Computed values

Crystal & Case & observed & Theory & Remark & Result \\
\hline
Cmc21 SrBi2Ta2O9(110) on Pnma Sr2Sn(101) & - & - & r²SCAN+rVV10 & - & work of separation 2.55 J/m^2; shortest film–substrate distance 2.21 angstrom; interfacial dipole energy 0.36 eV \\
Ba$_{0.5}$Pb$_{0.5}$Zr$_{0.5}$Ge$_{0.5}$O$_3$/K$_{0.5}$Na$_{0.5}$Ta$_{0.25}$Nb$_{0.75}$O$_3$ heterostructure on CaZrO$_3$(001) & - & - & a dielectric-dependent hybrid + SOC & - & VBO (Ba$_{0.5}$Pb$_{0.5}$Zr$_{0.5}$Ge$_{0.5}$O$_3$ relative to K$_{0.5}$Na$_{0.5}$Ta$_{0.25}$Nb$_{0.75}$O$_3$) 0.414 eV; calculated E$_g$(Ba$_{0.5}$Pb$_{0.5}$Zr$_{0.5}$Ge$_{0.5}$O$_3$) 4.409 eV; calculated E$_g$(K$_{0.5}$Na$_{0.5}$Ta$_{0.25}$Nb$_{0.75}$O$_3$) 3.048 eV \\
cubic Ge(110)/cubic CdS(110) interface & - & the interface of Ge with CdS: valence band offset = 1.75 eV (in size) & HSE06 hybrid DFT & - & VBO (Ge relative to CdS) 1.83 eV \\
tetragonal Hf$_3$Si$_2$(100)/cubic GaAs(100) & - & - & r²SCAN+rVV10 & - & shortest film–substrate distance 2.41 angstrom; interfacial dipole energy -1.88 eV \\
P63/mmc MoTe2(0001) on P63/mmc BN(0001) & - & - & r²SCAN+rVV10 with HSE06 band edges & - & VBO (MoTe$_2$ relative to BN) 1.86 eV; CBO (MoTe$_2$ relative to BN) -2.45 eV \\
LaYO$_3$/PbZr$_{0.75}$Sn$_{0.25}$O$_3$ heterostructure on PbZr$_{0.75}$Sn$_{0.25}$O$_3$(001) & - & - & a dielectric-dependent hybrid + SOC & - & VBO (LaYO$_3$ relative to PbZr$_{0.75}$Sn$_{0.25}$O$_3$) -0.654 eV; calculated E$_g$(LaYO$_3$) 6.831 eV; calculated E$_g$(PbZr$_{0.75}$Sn$_{0.25}$O$_3$) 3.600 eV \\
Cd0.625Mg0.375S0.75Te0.25/InAs0.5P0.5 on InP(110) & - & - & HSE06 + SOC & this method failed a lab check: barrier for electrons & CBO (InAs$_{0.5}$P$_{0.5}$ relative to Cd$_{0.625}$Mg$_{0.375}$S$_{0.75}$Te$_{0.25}$) -0.296 eV \\
hexagonal Sc$_5$Ge$_3$(0001)/cubic GaAs(111)B & - & - & r²SCAN+rVV10 & this method failed a lab check: work of separation & work of separation 2.31 J/m^2 \\
Pm-3m SrMg(100) on Fm-3m LiI(100) & - & - & r²SCAN+rVV10 & - & shortest film–substrate distance 3.25 angstrom; interfacial dipole energy 0.74 eV \\
hexagonal CdSe(0001)A/rhombohedral Ga$_2$O$_3$(0001) interface & - & - & r²SCAN+rVV10 with HSE06 band edges & - & VBO (CdSe relative to Ga$_2$O$_3$) 1.77 eV; CBO (CdSe relative to Ga$_2$O$_3$) -1.40 eV \\
S in place of As at the interface of In0.5Al0.5As on In0.5Ga0.5As(001) & 1.44×10¹⁴ per cm² & - & r2SCAN meta-GGA & - & relative energy (As site in bulk-like In$_{0.5}$Ga$_{0.5}$As vs. main interface site) -0.02 eV; energy change on moving the impurity from the main interface site to the As site in the 7th atomic layer of In$_{0.5}$Ga$_{0.5}$As -0.01 eV; energy of the impurity replacing As in the third atomic layer of In$_{0.5}$Ga$_{0.5}$As with respect to the main interface site 0.04 eV; energy with respect to the main interfacial site when replacing arsenic in the first atomic layer of In$_{0.5}$Ga$_{0.5}$As 0.00 eV; energy difference ΔE (As site in the 2nd In$_{0.5}$Al$_{0.5}$As atomic plane minus main interfacial site) 0.01 eV; relative energy (As site in bulk-like In$_{0.5}$Al$_{0.5}$As vs. main interface site) 0.06 eV \\
Tl(0001) on B-ended ScB2(11−21) (aluminium diboride structure) & - & - & r²SCAN+rVV10 & - & work of separation 1.43 J/m^2; interfacial work of adhesion (bounded above by 2γ of the metal) 0.94 J/m^2; wetting angle 0 °; equilibrium interfacial distance d$_0$ 2.14 angstrom \\
rutile IrO$_2$(100) contact on perovskite CaSnO$_3$(100) & - & - & r²SCAN+rVV10 with HSE06 band edges & this method failed a lab check: a barrier's change between two metals on one substrate & n-type barrier height 0.70 eV; p-type barrier height 3.50 eV \\
cubic GaP(111)B/trigonal Pr$_2$O$_2$S(0001) & - & - & r²SCAN+rVV10 & - & work of separation 1.06 J/m^2; shortest film–substrate distance 1.82 angstrom; interfacial dipole energy 0.60 eV \\
Fm-3m MnO(100) on Pmn21 Cu2ZnSiS4(110) & - & - & r²SCAN+rVV10 with HSE06 band edges & - & VBO (MnO relative to Cu$_2$ZnSiS$_4$) -0.15 eV; CBO (MnO relative to Cu$_2$ZnSiS$_4$) 0.15 eV \\
orthorhombic Cu$_3$Sn(001)/hexagonal PtSn(10$\bar{1}$0) & - & - & r²SCAN+rVV10 & - & work of separation 2.23 J/m^2; shortest film–substrate distance 2.71 angstrom; contact potential across the interface 0.16 eV \\